RbKFe2P2 (space group P4mm) was studied in r²SCAN+rVV10, where its Fe 3d projected DOS at the Fermi level (states/eV per Fe atom) equals 1.02 and its P 3p projected DOS at the Fermi level (states/eV per P atom) equals 0.10.
the Mg-Ga-Bi compound Mg<sub>3</sub>GaBi<sub>2</sub> (space group C2/m) was studied in r²SCAN+rVV10, where its Ga 4s projected DOS at the Fermi level (states/eV per Ga atom) equals 0.19, its Ga 4p projected DOS at the Fermi level (states/eV per Ga atom) equals 0.23, its Bi 6s projected DOS at the Fermi level (states/eV per Bi atom) equals 0.008 and its Bi 6p projected DOS at the Fermi level (states/eV per Bi atom) equals 0.46.
Within r²SCAN, the Ir-Zn compound IrZn<sub>3</sub> (space group I4/mmm) is found to have an Ir 5d projected DOS at the Fermi level (states/eV per Ir atom) of 0.49 and a Zn 3d projected DOS at the Fermi level (states/eV per Zn atom) of 0.010.
Within r²SCAN, the Sr-Au-In-Sn compound Sr<sub>2</sub>Au<sub>4</sub>In<sub>3</sub>Sn (space group P-4m2) is found to have a Sr 4d projected DOS at the Fermi level (states/eV per Sr atom) of 0.45, an Au 5d projected DOS at the Fermi level (states/eV per Au atom) of 0.087, an In 5s projected DOS at the Fermi level (states/eV per In atom) of 0.076, an In 5p projected DOS at the Fermi level (states/eV per In atom) of 0.55, a Sn 5s projected DOS at the Fermi level (states/eV per Sn atom) of 0.063 and a Sn 5p projected DOS at the Fermi level (states/eV per Sn atom) of 0.33.
Within r²SCAN, MgPd2Ga8 (space group C2/m) is found to have a Pd 4d projected DOS at the Fermi level (states/eV per Pd atom) of 0.24, a Ga 4s projected DOS at the Fermi level (states/eV per Ga atom) of 0.11 and a Ga 4p projected DOS at the Fermi level (states/eV per Ga atom) of 0.26.
SrGa2Sb2 (space group R-3m) was studied in r²SCAN+rVV10, where its Sr 4d projected DOS at the Fermi level (states/eV per Sr atom) equals 0.011, its Ga 4s projected DOS at the Fermi level (states/eV per Ga atom) equals 0.013, its Ga 4p projected DOS at the Fermi level (states/eV per Ga atom) equals 0.001, its Sb 5s projected DOS at the Fermi level (states/eV per Sb atom) equals 0.002 and its Sb 5p projected DOS at the Fermi level (states/eV per Sb atom) equals 0.014.
the Sr-Pd-In compound Sr<sub>2</sub>Pd<sub>3</sub>In (space group P6<sub>3</sub>/mmc) was studied in r²SCAN, where its Sr 4d projected DOS at the Fermi level (states/eV per Sr atom) equals 0.44, its Pd 4d projected DOS at the Fermi level (states/eV per Pd atom) equals 0.19, its In 5s projected DOS at the Fermi level (states/eV per In atom) equals 0.057 and its In 5p projected DOS at the Fermi level (states/eV per In atom) equals 0.80.
Within r²SCAN, the Sr-Au-Ga compound Sr<sub>2</sub>Au<sub>7</sub>Ga<sub>12</sub> (space group P-3) is found to have a Sr 4d projected DOS at the Fermi level (states/eV per Sr atom) of 0.30, an Au 5d projected DOS at the Fermi level (states/eV per Au atom) of 0.084, a Ga 4s projected DOS at the Fermi level (states/eV per Ga atom) of 0.092 and a Ga 4p projected DOS at the Fermi level (states/eV per Ga atom) of 0.34.
Within r²SCAN+rVV10, the tantalum rhodium telluride TaRh<sub>2</sub>Te<sub>6</sub> (space group C2/m) is found to have a Rh 4d projected DOS at the Fermi level (states/eV per Rh atom) of 0.33, a Ta 5d projected DOS at the Fermi level (states/eV per Ta atom) of 0.89, a Te 5s projected DOS at the Fermi level (states/eV per Te atom) of 0.019 and a Te 5p projected DOS at the Fermi level (states/eV per Te atom) of 0.31.
the zirconium tantalum selenide ZrTaSe<sub>4</sub> (space group P2/m) was studied in r²SCAN+rVV10, where its Zr 4d projected DOS at the Fermi level (states/eV per Zr atom) equals 0.52, its Ta 5d projected DOS at the Fermi level (states/eV per Ta atom) equals 0.98 and its Se 4p projected DOS at the Fermi level (states/eV per Se atom) equals 0.13.
Within r²SCAN+rVV10, the calcium zinc antimonide CaZnSb<sub>2</sub> (space group Pnma) is found to have a Ca 3d projected DOS at the Fermi level (states/eV per Ca atom) of 0.088, a Zn 3d projected DOS at the Fermi level (states/eV per Zn atom) of 0.001, a Sb 5s projected DOS at the Fermi level (states/eV per Sb atom) of 0.002 and a Sb 5p projected DOS at the Fermi level (states/eV per Sb atom) of 0.077.
Within r²SCAN, the nickel platinum arsenide Ni<sub>5</sub>Pt<sub>6</sub>As (space group Immm) is found to have a Ni 3d projected DOS at the Fermi level (states/eV per Ni atom) of 1.25, a Pt 5d projected DOS at the Fermi level (states/eV per Pt atom) of 0.50, an As 4s projected DOS at the Fermi level (states/eV per As atom) of 0.061 and an As 4p projected DOS at the Fermi level (states/eV per As atom) of 0.22.
the Pd-Au-Zn compound PdAu<sub>2</sub>Zn<sub>6</sub> (space group Immm) was studied in r²SCAN, where its Pd 4d projected DOS at the Fermi level (states/eV per Pd atom) equals 0.15, its Au 5d projected DOS at the Fermi level (states/eV per Au atom) equals 0.056 and its Zn 3d projected DOS at the Fermi level (states/eV per Zn atom) equals 0.006.
Within r²SCAN, LuOsB2 (space group Pnma) is found to have a Lu 5d projected DOS at the Fermi level (states/eV per Lu atom) of 0.21, a Lu 4f projected DOS at the Fermi level (states/eV per Lu atom) of 0.012, an Os 5d projected DOS at the Fermi level (states/eV per Os atom) of 0.71 and a B 2p projected DOS at the Fermi level (states/eV per B atom) of 0.17.
the Mn-Fe-Ga compound Mn<sub>14</sub>FeGa (space group Cmmm) was studied in r²SCAN, where its Mn 3d projected DOS at the Fermi level (states/eV per Mn atom) equals 0.50, its Fe 3d projected DOS at the Fermi level (states/eV per Fe atom) equals 0.51, its Ga 4s projected DOS at the Fermi level (states/eV per Ga atom) equals 0.061 and its Ga 4p projected DOS at the Fermi level (states/eV per Ga atom) equals 0.27.
the Fe-Co-Rh compound Fe<sub>2</sub>CoRh<sub>9</sub> (space group P4/mmm) was studied in r²SCAN, where its Fe 3d projected DOS at the Fermi level (states/eV per Fe atom) equals 0.45, its Co 3d projected DOS at the Fermi level (states/eV per Co atom) equals 0.70 and its Rh 4d projected DOS at the Fermi level (states/eV per Rh atom) equals 0.80.
the Y-Zr-Pb compound YZrPb (space group P4/nmm) was studied in r²SCAN, where its Y 4d projected DOS at the Fermi level (states/eV per Y atom) equals 0.72, its Zr 4d projected DOS at the Fermi level (states/eV per Zr atom) equals 0.84, its Pb 6s projected DOS at the Fermi level (states/eV per Pb atom) equals 0.004 and its Pb 6p projected DOS at the Fermi level (states/eV per Pb atom) equals 0.15.
Within r²SCAN, the Sc-Rh compound ScRh<sub>5</sub> (space group Cmmm) is found to have a Sc 3d projected DOS at the Fermi level (states/eV per Sc atom) of 0.29 and a Rh 4d projected DOS at the Fermi level (states/eV per Rh atom) of 1.18.
Within r²SCAN, the Mo-Ru-Al compound MoRu<sub>6</sub>Al<sub>5</sub> (space group Cmmm) is found to have a Mo 4d projected DOS at the Fermi level (states/eV per Mo atom) of 0.26, a Ru 4d projected DOS at the Fermi level (states/eV per Ru atom) of 0.86 and an Al 3p projected DOS at the Fermi level (states/eV per Al atom) of 0.13.
Within r²SCAN+rVV10, La<sub>6</sub>SiAs<sub>2</sub>S<sub>3</sub> (space group C2/m) is found to have a La 5d projected DOS at the Fermi level (states/eV per La atom) of 0.47, a La 4f projected DOS at the Fermi level (states/eV per La atom) of 0.073, a Si 3p projected DOS at the Fermi level (states/eV per Si atom) of 0.16, an As 4s projected DOS at the Fermi level (states/eV per As atom) of 0.001, an As 4p projected DOS at the Fermi level (states/eV per As atom) of 0.071 and a S 3p projected DOS at the Fermi level (states/eV per S atom) of 0.047.
Within r²SCAN, the Mg-Rh-Al compound Mg<sub>17</sub>RhAl<sub>11</sub> (space group Cm) is found to have a Rh 4d projected DOS at the Fermi level (states/eV per Rh atom) of 0.41 and an Al 3p projected DOS at the Fermi level (states/eV per Al atom) of 0.30.
Within r²SCAN, the zirconium palladium germanide Zr<sub>6</sub>PdGe<sub>2</sub> (space group P-62m) is found to have a Zr 4d projected DOS at the Fermi level (states/eV per Zr atom) of 1.03, a Pd 4d projected DOS at the Fermi level (states/eV per Pd atom) of 0.18, a Ge 4s projected DOS at the Fermi level (states/eV per Ge atom) of 0.008 and a Ge 4p projected DOS at the Fermi level (states/eV per Ge atom) of 0.13.
Within r²SCAN, SrCeNi2Ge4 (space group Amm2) is found to have a Sr 4d projected DOS at the Fermi level (states/eV per Sr atom) of 0.24, a Ce 5d projected DOS at the Fermi level (states/eV per Ce atom) of 0.47, a Ce 4f projected DOS at the Fermi level (states/eV per Ce atom) of 0.81, a Ni 3d projected DOS at the Fermi level (states/eV per Ni atom) of 0.48, a Ge 4s projected DOS at the Fermi level (states/eV per Ge atom) of 0.038 and a Ge 4p projected DOS at the Fermi level (states/eV per Ge atom) of 0.24.
the scandium telluride ScTe (space group Fm-3m) was studied in r²SCAN+rVV10, where its Sc 3d projected DOS at the Fermi level (states/eV per Sc atom) equals 1.27, its Te 5s projected DOS at the Fermi level (states/eV per Te atom) equals 0.007 and its Te 5p projected DOS at the Fermi level (states/eV per Te atom) equals 0.066.